{"formula": "amorphous Ga2O3", "case": "O atom (bonded to 2 Ga; 2.64 Å from the defect) at an O vacancy with one H 2.6 Å away (charge -1; as H on metal; the missing O was bonded to 4 Ga; the metals nearest to the vacant site are Ga at 1.5 Å, Ga at 1.8 Å, Ga at 2.3 Å, Ga at 2.3 Å and Ga at 3.3 Å)", "xc": "r2SCAN", "remark": "not checked against measurements; a learned potential made the glass; metals trap two of the electrons; without the cell's charged background, about 0.2 eV higher per unit of positive charge; with the core hole its sign may differ", "initial-state O 1s core-level binding energy shift relative to the O average in the defect-free film [eV]": -0.99, "initial-state O 1s core-level binding energy shift relative to the same atom in the defect-free structure [eV]": -0.52}
{"formula": "sandwich of m-phase HfO2(010) between molybdenum (110) slabs (oxygen content raised by 5.6 atoms per nm²)", "case": "Hf atom (bonded to 6 O at 2.02 to 2.21 Å and 1 H at 2.15 Å; bonded to the added H; 3.2 Å into the monoclinic HfO2(010) from the electrode's outer plane) at H on O's site (1.8 Å into the monoclinic HfO2(010) from the electrode's outer plane) in a stack", "xc": "PBEsol ΔSCF on r2SCAN geometries", "remark": "atoms' shifts narrowly missed their lab check; one small model of the interface; a final state screened by an electron from the metal, up to 1 eV under the poorly screened one; the oxide's binding energies are probably too high", "ΔE_B(Hf 4f) relative to HfF4 vapor (solid referred to the Fermi level, vapor to the vacuum level) [eV]": -8.71}
{"formula": "isolated slab with 6 metal-atom layers built from bulk ferroelectric Pca21 Hf0.5Zr0.5O2 in the (001) orientation", "case": "P along c, Hf and Zr in alternate planes, 1×2 periodicity, 2 OH⁻ on the positive polar surface and 2 H⁺ on the negative polar surface, doping 2 La_Hf and 1 V_O per 53 Å², dopant sites in the top cation layer of the negative polar surface", "xc": "PBEsol on r2SCAN+rVV10 geometries", "remark": "the same calculation in r2SCAN+rVV10 missed its lab check; includes a rearrangement of a face with the dopants in the middle", "segregation energy E_seg relative to the centre of the film (negative if favourable) [eV per La]": -0.752}
{"formula": "bare Ru(0001) surface", "case": "band of the Ru-O stretch of O bonded to Ru (one mode per cell) at the reacting site after the step RuO4 → RuO3* + O*, in-plane cell area of 1.0 nm²", "xc": "r2SCAN+rVV10", "remark": "not checked against measurements; the product may have lower forms", "infrared band strength per cell for out-of-plane polarisation [km/mol]": 78}
{"formula": "amorphous In-Ga oxide (In:Ga = 1:5)", "case": "O atom (neighbours Ga at 1.88 Å (which has 5 O), In at 2.01 Å (4 O), In at 2.09 Å (6 O)), defect-free, quenched sample 7, 1 eV broadening, energy scale calibrated to ZnO's measured peak", "xc": "r2SCAN with a full core hole", "remark": "such values missed their lab check; a learned potential made the glass", "O K-edge onset energy (σ = 0.25 Mb) [eV]": 531.05, "O K-edge XAS centroid (528–548 eV) [eV]": 538.65, "energy of the 1st of 5 peaks in the oxygen K-edge X-ray absorption spectrum [eV]": 531.6, "O K-edge absorption peak energy (2nd of 5 peaks) [eV]": 533.5, "O K-edge absorption peak energy (3rd of 5 peaks) [eV]": 535.7, "photon energy of the 4th of 5 absorption maxima at the oxygen K edge [eV]": 538.0}
{"formula": "bixbyite In2O3", "sg": "Ia-3", "case": "Re on In's site, on the In site with 6 O neighbours at a mean 2.19 Å, net spin 1 μB at charge +3 and 2 μB at charge +2", "xc": "DD-r2SCAN", "remark": "the host also self-traps holes; such values missed their lab check", "vertical emission energy for radiative hole capture at charge state +2 [eV]": 0.83, "E_abs for hole photoemission to the valence band from q = +3 (vertical) [eV]": 2.96}
{"formula": "rhombohedral HfO2 (111) slab model (space group R3, No. 146, 5 cation layers, no substrate)", "case": "(hkl) on the 5.1 × 5.1 × 5.1 Å cell, HF coverage of 1 per 44 Å² in-plane cell on each side, faces designated by the polarization before relaxation", "xc": "r2SCAN on r2SCAN+rVV10 geometries", "remark": "not checked against measurements; the film left that phase as it relaxed, and what it became depends on the search; sensitive to the arrangement of H", "electron potential energy in vacuum outside the positive polar surface minus that outside the negative one [eV]": 0.00}
{"formula": "Ta(CH3)3Cl2 adsorbed on the Si-terminated TaSi2(10-12) surface pre-covered by 7.9 Cl nm⁻²", "case": "in-plane cell area 1.53 nm²", "xc": "rev-vdW-DF2", "remark": "the surface itself rearranges; the layer rearranges into a lower form than its reference; may include a further rebuilding of the surface", "largest Ta-C bond length inside the adsorbate [angstrom]": 2.16, "largest Ta-Cl bond length inside the adsorbate [angstrom]": 2.33}
{"formula": "trimethylsilylated α-cristobalite SiO2(101) (2.4 OSiMe3/nm², 2.4 OH/nm²)", "case": "surface O atom (bonded to H and Si, and to Ga of the adsorbate; 3.3 Å below the adsorbate-free surface's top heavy atom) beside intact adsorbed GaCl3, surface concentration Γ = 0.61 nm⁻²", "xc": "r2SCAN on r2SCAN+rVV10 geometries", "remark": "one of several forms of this termination", "ground-state q_Bader(O) [e]": -1.45, "net Bader charge of the core-ionized oxygen atom, core-hole charge included [e]": -0.90}
{"formula": "aqueous HF etching of the Si–Si bond in SiH(NH2)2-SiH3, a cluster model of Si-rich nitride", "case": "explicit solvation by 3 further H2O, 1 mol dm⁻³ etchant, by an associative mechanism", "xc": "r2SCAN-D4/SMD//B3LYP-D4", "remark": "this method missed its lab check", "Gibbs energy of the fourth transition state relative to the separated reactants (Si-Si breaks, 25 °C) [kJ/mol]": -20.5, "free energy of the fourth intermediate referenced to the isolated reactants, bond broken with a new group on the centre, T = 25 °C [kJ/mol]": -53.8, "Gibbs energy of the hydrogen-transfer transition state TS5 referenced to infinitely separated reactants at 25 °C [kJ/mol]": -57.6, "Gibbs free energy change from the separated reactants to the product complex at 25 °C [kJ/mol]": -175.1}
{"formula": "polar orthorhombic Hf0.5Zr0.5O2 (space group Pca2_1) with 12.5% of the cations replaced by Y and 6.25% of the anions replaced by F", "case": "0 GPa, Hf14Zr14Y4O60F4 quasirandom supercell, single configuration, single domain, 1-axis on the long axis, 3-axis on the polarization vector as defined from cubic fluorite", "xc": "r2SCAN+rVV10", "remark": "not checked against measurements", "elastic tensor component C11 [GPa]": 359, "elastic tensor component C22 [GPa]": 378, "elastic tensor component C33 [GPa]": 372, "elastic tensor component C23 [GPa]": 129, "elastic tensor component C13 [GPa]": 111, "elastic tensor component C12 [GPa]": 144}
{"formula": "Si self-diffusion along the Σ9 (221)[1-10] symmetric tilt grain boundary in diamond-cubic Si", "case": "defect charge 0", "xc": "r2SCAN", "remark": "not checked against measurements; not relaxed in its magnetic state", "activation energy difference relative to bulk diffusion, along the easiest direction [eV]": -0.91}
{"formula": "elementary step RhF6* → RhF5* + F* on Si-covered Rh(111) with 9.9 preadsorbed Si atoms per nm²", "case": "in-plane cell area 1.01 nm²", "xc": "r2SCAN+rVV10//rev-vdW-DF2", "remark": "the same calculation in rev-vdW-DF2 missed its lab check on clean surfaces' barriers; an adsorbed state may be short-lived; it may split as it lands; the slab's lower magnetic state isn't used; further bonds break past the saddle", "barrier height from the adsorbed reactant to the transition state [eV]": 0.10}
{"formula": "C", "sg": "Fd-3m", "case": "N on C's site at the Lomer edge dislocation, Burgers vector 1/2⟨110⟩, line along ⟨110⟩, glide plane (001), core structure: 5/7 ring, one defect per 10.1 Å of line", "xc": "HSE06 on r2SCAN geometries", "remark": "the same calculation in r2SCAN missed its lab check in Si; may be much too strong, as the cell's other dislocations add to the shear; the crystal between the cell's cores is strongly sheared", "defect–dislocation binding energy at E_F = E_V + 0.03 eV, positive for attraction [eV]": 0.93, "defect–dislocation binding energy at E_F = E_V + 4.49 eV, positive for attraction [eV]": 3.73}
{"formula": "sphalerite zinc monoselenide", "case": "gallium-on-zinc substitution, q = +1, no scattering by free electrons or holes", "xc": "HSE06 (partly with r2SCAN force constants) + T-matrix and Boltzmann transport", "remark": "the same calculation in r2SCAN missed its lab check on dopants that give free carriers; the defect's scattering is probably a little low", "κ_L at room temperature with 1 × 10¹⁷ defects/cm³ [W/m·K]": 17.5, "phonon heat conductivity for 1 × 10¹⁸ defects per cubic centimetre at room temperature [W/m·K]": 17.5, "300 K lattice thermal conductivity at a defect density of 1E19 cm-3 [W/m·K]": 17.4, "300 K lattice thermal conductivity at a defect density of 1E20 cm-3 [W/m·K]": 16.3, "lattice thermal conductivity at room temperature for a defect concentration of 1 × 10²¹ cm⁻³ [W/m·K]": 11.9}
{"formula": "the reaction CoCl2* → CoCl* + Cl* on Al/Co-terminated CoAl(110) precovered with 6.6 H per nm²", "case": "0.91 nm² cell", "xc": "harmonic transition-state theory on r2SCAN+rVV10//rev-vdW-DF2", "remark": "the same calculation in rev-vdW-DF2 missed its lab check on clean surfaces' barriers; the energy of spin polarization is rev-vdW-DF2's; the saddle is mainly another motion than the bond's breaking; the slab's lower magnetic state isn't used; may be off by tenths of an eV, from the treatment of spin", "decadic logarithm of the forward rate coefficient in s⁻¹ at 200 °C": 13.0, "decadic logarithm of the forward rate coefficient in s⁻¹ at 300 °C": 13.0, "decadic logarithm of the forward rate coefficient in s⁻¹ at 400 °C": 12.9, "log10 of the reverse rate constant in s⁻¹ at 300 °C, per site at unit coverages": 7.6}
{"formula": "O vacancy with added N near the interface of monoclinic HfO2(001) on amorphous SiO2", "case": "depth in a-SiO2 = 0.6 Å, relative to interface 1", "xc": "HSE06", "remark": "one site in one model", "spin-only total magnetic moment of the supercell, charge state 0 [μB]": 1, "nearest-neighbor distance of the N atom, to Si, charge state 0 [angstrom]": 1.689, "intrinsic atomic orbital (IAO) partial charge of N in charge state 0 [e]": -0.74, "largest Hirshfeld-projected spin on any one atom, an N atom, charge state 0 [μB]": 0.72}
{"formula": "amorphous Ga-Zn-O with Ga:Zn = 5:1", "case": "O atom (bonded to 3 Ga; to 2 Ga without the defect; 3.46 Å from the defect) at an O vacancy holding two H (charge 0; as two H on metals; the missing O was bonded to 3 Ga; nearest metals Ga at 1.9 Å, Ga at 2.1 Å, Ga at 2.6 Å, Ga at 3.0 Å and Ga at 3.4 Å)", "xc": "r2SCAN", "remark": "such values missed their lab check; a learned potential made the glass", "C_Q(¹⁷O) [MHz]": 5.13, "quadrupolar asymmetry parameter η_Q": 0.62}
{"formula": "Al3V (vanadium trialuminide)", "sg": "#139", "case": "vanadium monovacancy paired with interstitial nitrogen, D0₂₂ phase", "xc": "r2SCAN", "relaxation volume V_rel calculated with a supercell of 256 lattice sites [Å^3]": 3.0, "separation between the defect atom and its nearest Al neighbour [angstrom]": 1.92, "N–vacancy-centre distance [angstrom]": 1.71}
{"formula": "decomposition of surface-bound HCOOH to surface-bound COOH and H on Mo(110) with 10.7 coadsorbed CO per nm²", "case": "in-plane cell area 1.12 nm²", "xc": "r2SCAN+rVV10//rev-vdW-DF2", "remark": "the same calculation in rev-vdW-DF2 missed its lab check on clean surfaces' barriers; the barrier may be too high, as the path starts above the reactants' lowest state", "barrier height from the adsorbed reactant to the transition state [eV]": 0.87, "reverse activation energy relative to the separately adsorbed products [eV]": 1.45, "difference in gas-referenced transition-state energy between the covered and clean surfaces (covered − clean) [eV]": 1.39}
{"formula": "the reaction Ti(N(CH3)2)2Cl2* → Ti(N(CH3)2)Cl2* + N(CH3)2* on Al-terminated γ-TiAl(110) precovered with 5.8 C2H5 per nm²", "case": "1.37 nm² cell", "xc": "optB88-vdW//rev-vdW-DF2", "remark": "the same calculation in rev-vdW-DF2 missed its lab check on clean surfaces' barriers; the surface itself rearranges; the layer rearranges into a higher form than its reference, and a lower one may exist; may include a further rebuilding of the surface; only an estimate, as no saddle converged", "barrier height from the adsorbed reactant to the transition state [eV]": 3.24, "energy of the activated complex relative to the reactant in the gas phase [eV]": 2.43}
{"formula": "O_2Ge≡Si• center near the SiO2/Ge(001) interface", "case": "1.1 Å into the amorphous SiO2 from interface 2, total charge 0, reaction: Si• + HCl → Si-Cl + H", "xc": "HSE06", "remark": "one path at one site in one model; the products have a lower arrangement; not checked against measurements", "final-state energy on the reaction path, measured from the unreacted neutral dangling bond and isolated HCl [eV]": 0.77}
{"formula": "ZrO2 with the monoclinic P21/c structure and dual cation substitution by Ba (3.12%) and Mo (3.12%)", "case": "fully relaxed, single Zr30BaMoO64 SQS", "xc": "HSE06", "remark": "not checked against measurements", "calculated band gap (counting any defect levels) [eV]": 3.1}
{"formula": "O vacancy near the interface of amorphous SiO2 on one-layer MoS2", "case": "depth in a-SiO2 = 1.8 Å, relative to interface 1", "xc": "TASK", "remark": "one site in one model; shallow levels aren't counted", "thermodynamically stable charge state over the entire 1L-MoS2 band gap [e]": 0.00}